Compound & Symmetry & Case & Method & Remark & Result \\
\hline
ferroelectric LiTaO$_3$ & R3c & Zr-on-Li substitution, chemical potentials referenced to the elemental phases & rev-vdW-DF2 with HSE06 band edges & not checked against measurements & formation energy (E$_F$ = E$_g$/2) -4.07 eV; lowest-formation-energy charge state at midgap 3 e \\
Pca2_1 ZrO$_2$ (010) slab in vacuum (6 cation layers) & - & polar along c, each face carrying 2 NH$_3$ per 27 Å² surface cell & r2SCAN+rVV10 & not checked against measurements & longitudinal surface stress along the 5.08 Å edge of the surface cell (negative if compressive) -0.37 N/m; in-plane surface stress normal to the 5.08 Å lattice vector (positive = tensile) -0.88 N/m; surface shear stress magnitude along the 5.08 Å cell vector 0.00 N/m \\
breakup of surface-bound HCN into surface-bound CH and N fragments on (021)-oriented, Si-terminated C49 TiSi$_2$ (crystal axes chosen so that a < c < b) & - & - & rev-vdW-DF2 & not checked against measurements & Δ$_r$E for separately adsorbed species -1.09 eV \\
polar orthorhombic (Pca21) ZrO2 with Lu on 12.5% of the cation sites and Nb on 12.5% of the cation sites & - & stress-free, one quasi-random Zr24Lu4Nb4O64 cell, uniform polarization reversal through the tetragonal structure & DFT (r2SCAN) & the same calculation in r2SCAN+rVV10 missed its lab check; real films switch at far lower fields & intrinsic E$_c$ from the steepest slope of the path (forward) 7.1 MV/cm; E$_c$,int from the path's maximum slope, backward direction 8.5 MV/cm \\
non-crystalline Ga-Zn oxide of metal composition Ga:Zn = 1:5 & - & Ga atom (with a share of the trapped electrons; neighbours O at 1.82, 1.89 and 2.00 Å; nearest metal Zn at 2.39 Å; 3.39 Å from the defect) at interstitial H (charge -1; as a hydroxyl; nearest metals Ga at 2.4 Å, Zn at 2.5 Å, Zn at 2.5 Å, Zn at 2.6 Å and Zn at 3.0 Å) & DFT (r2SCAN) & not checked against measurements; a learned potential made the glass; it may ionize in a larger cell; metals trap two of the electrons, and in HSE06 such forms are almost never as stable as charge +1; includes a lasting rearrangement of the glass; without the cell's charged background, about 0.2 eV higher per unit of positive charge; with the core hole its sign may differ & Ga 1s binding energy shift in the initial-state approximation, relative to the Ga mean in the pristine film -0.01 eV; Ga 1s binding energy shift without final-state effects, relative to the same atom in the absence of the defect -0.42 eV \\
Ru & P6$_3$/mmc & complex formed by two interstitial hydrogen atoms, supercell of 96 sites, d(H–H) = 2.71 Å, 2 host neighbors in common, CN(H–Ru) = 6 each & DFT (r2SCAN) & - & relaxation volume difference ΔΩ$_{rel}$ (pair minus sum of isolated defects) -0.1 Å3; maximum displacement d$_{max}$ of the host atoms 0.06 Å; partial charge on hydrogen from Bader analysis -0.20 e; minimum H-Ru distance 1.93 Å \\
the third intermediate in the aqueous cleavage of the Ti-O bond of Ti(OH)3-OTi(OH)3 (a cluster model of TiO2) by H2PO4⁻ & - & 3 further explicit waters, etchant at 1 mol/L, a path on which the metal first binds the new group; at this point: with the bond whole and a new group other than water on the metal & ωB97M-V/SMD//B3LYP-D4 & - & Wiberg bond index of the Ti–O bond to the leaving group 0.26; IAO charge on the central Ti atom 1.47 e; q$_{IAO}$(leaving O) -0.79 e \\
amorphous InGaZnO_x (In/Ga/Zn molar ratio 2/2/1) & - & O atom (bonded to 2 In, 1 Ga and 1 Zn at 1.87 to 2.61 Å), quenched, defect-free, sample ID 8 & r2SCAN with semicore states & such values missed their lab check; a learned potential made the glass & NQCC C_Q for ¹⁷O -2.77 MHz \\